{"formula": "In2Al3Sb5", "sg": "R3m, no. 160", "xc": "PBE", "formation energy [eV/atom]": -0.1}
{"formula": "Er2Ni2In", "sg": "P4/mbm", "xc": "PBE", "formation energy [eV/atom]": -0.5}
{"formula": "MoTe2", "case": "two-dimensional structure, +4% biaxial strain in its plane", "xc": "PBEsol", "remark": "without LO-TO splitting", "highest zone-center phonon frequency [cm-1]": 286}
{"formula": "Hf3V2Se6Te4", "sg": "P3m1", "xc": "PBE+D3(BJ)", "density [g/cm³]": 7.489, "mean distance to the nearest neighbour [Å]": 2.663, "lattice constant a [Å]": 3.655, "lattice constant c [Å]": 31.08, "mean distance from the V site to its 6 nearest neighbours [Å]": 2.661}
{"formula": "GeY2S4", "sg": "I-4m2", "xc": "MACE-MPA-0 (machine-learned potential)", "remark": "without LO-TO splitting", "highest zone-center phonon frequency [cm-1]": 255}
{"formula": "Mg2SnGeO6", "sg": "R3, no. 146", "case": "-1.6% uniaxial strain along [1-100]", "xc": "vdW-DF-C09", "remark": "doubtful", "hole mass (harmonic mean over directions) [m_e]": 1.764}
{"formula": "HfZr2N3", "sg": "P2/m, no. 10", "case": "+0.75% biaxial strain in the (001) plane", "xc": "PBEsol", "density of states within about 0.4 eV of the Fermi level [states/eV per atom]": 0.326}
{"formula": "AlTaO4", "sg": "P-4m2, no. 115", "xc": "r²SCAN", "calculated band gap [eV]": 3.5}
{"formula": "Cs2AgSbBr6 double perovskite", "xc": "CHGNet 0.3.0 (machine-learned potential)", "volume [Å³/atom]": 37}
{"formula": "Ba2CaSn3O9", "sg": "P-3m1, no. 164", "case": "on the lattice of Ba2CaTi3O9", "xc": "r²SCAN", "mean electron effective mass [m_e]": 0.27}
{"formula": "Be2TaScGe2", "sg": "P-3m1, no. 164", "case": "at 4 GPa", "xc": "MACE-MPA-0 (machine-learned potential)", "volume [Å³/atom]": 14}
{"formula": "HgZnTe2", "sg": "P-4m2, no. 115", "case": "-3% biaxial strain in the (110) plane", "xc": "PBE", "lowest optical phonon at the zone centre (negative if imaginary) [cm⁻¹]": 26.21}